First-principles data

Cs2AuCdO [P21/m, #11] by DFT (PBEsol) → frequency of the lowest Γ-point optical mode (negative values denote imaginary frequencies) 25.68 cm-1
CaIrPtSi2 [P4/nmm, #129] by r2SCAN meta-GGA → length of lattice vector a 4.116 angstrom, c-axis length 10.03 angstrom
BaSr, (10-10) film, about 11 Å thick, with Cs for the outermost Ba by PBEsol+SOC → N(E) within ~0.2 eV of EF 1.683 states/eV per atom
Rb3OI [P63/mmc, #194], (11-20) slab, t_film = 7.7 Å by HSEsol+SOC → conduction band minimum below the vacuum level 0.93 eV
BaCaPt [P4/nmm, #129], (1 0 0) slab, t_film = 9.4 Å by HSE03 (remark: doubtful: it includes the strain energy of another functional's geometry) → γ_surf 0.38 J/m²
NbMo3S4Se4 [P-6m2] by r2SCAN+D3(BJ) → N(E) within ~0.4 eV of EF 0.207 states/eV per atom
Cs2AgF4 [I4/mmm] by HSE06 hybrid DFT → calculated band gap 0.00 eV; vs measured: Cs2AgF4 (phase not stated): optical gap = 2.2 eV (charge-transfer absorption, optical absorption)
scheelite-type yttrium orthovanadate [I41/a, #88], Au_V center, on 1 of 4 sublattice sites by HSE06 hybrid DFT (remark: doubtful) → calculated largest energy gap near the Fermi level 1.291 eV; vs measured: undoped YVO4 (I41/amd): optical gap = 4.0 eV (absorption edge, approximate)
Y6As2PS3 [P-1, #2], Br_S center (site 2 of 2), on 1 of 9 sublattice sites by HISS → N(E) within ~0.4 eV of EF 0.278 states/eV per atom
PtAgBi2O6 [R3, #146], N_O center (4-fold site), on 1 of 18 sublattice sites by DFT (PBEsol) → length of lattice vector a 5.713 angstrom, c-axis length 15.32 angstrom, mean dopant–neighbour distance over the 4 closest atoms 2.173 angstrom, volume change per atom -0.004 %
In7GaSe5S3 [Pm], sheet, 1 layer by r2SCAN+D3(BJ) → formation energy -0.64 eV atom⁻¹
RhSbO4 [I41md, #109], (1 1 0) slab, t_film = 11.6 Å by HSE06 hybrid DFT → ionization potential (IP) 7.52 eV
Rb5ClI4 [Immm], (001) surface, 12.7 Å film by r2SCAN meta-GGA → ionization potential (IP) 5.14 eV
rocksaline MgMoN2 by GW (G0W0@PBEsol) → calculated largest energy gap near the Fermi level 1.343 eV, calculated gap between the highest occupied and lowest unoccupied levels 1.343 eV
TiCr2MnO8 [Cm, #8] by r2SCAN meta-GGA → average distance d_avg from Cr to the 5 nearest atoms 1.876 angstrom, average distance d_avg from Ti to the 5 nearest atoms 1.918 angstrom
ZrNi2Si2 [I4/mmm, #139], Sn_Ni center, on 1 of 10 sublattice sites by DFT-LDA (remark: doubtful: it includes the strain energy of another functional's geometry) → substitution energy E_sub 3.28 eV
Mg2Ni3In3 [P63/mcm, #193] by r2SCAN meta-GGA → length of lattice vector a 7.495 angstrom, c-axis length 5.470 angstrom
Zn6S2Te3Se [P1, #1] by vdW-DF-cx (remark: doubtful: it includes the strain energy of another functional's geometry) → Zn3SSe2–Zn3STe2 mixing energy (Cc endmembers as reference) 6.856 meV atom⁻¹
ordered InAs0.875Sb0.125 [R3, #146] by CAM-B3LYP (remark: doubtful) → calculated largest energy gap near the Fermi level 1.130 eV, calculated gap between the highest occupied and lowest unoccupied levels 1.130 eV
Mn2FePtNi4Pd4 [P1, #1] by HSE12s → net spin moment 1.43 μB per atom
Sc4ZrPd5 [P4/mmm, #123] by DFT (PBEsol) → formation energy -0.83 eV atom⁻¹
ZrNbNi2Ge4 [P4mm, #99], neutral V_Ge center (site 1 of 3), 32 atoms/cell by r2SCAN meta-GGA → N(E) within ~0.4 eV of EF 0.534 states/eV per atom, spin polarization near the Fermi level -8.87 %, total magnetization of the cell 4.138 μ_B, highest spin moment of any atom 0.433 μ_B
La4CuZn [P4/mmm, #123], neutral Cu_Zn center, 24 atoms/cell by r2SCAN meta-GGA → N(E) within ~0.4 eV of EF 1.226 states/eV per atom
SrPb2F6 [Immm], (110) surface, 10.1 Å film by r2SCAN+rVV10 → ionization potential (IP) 6.74 eV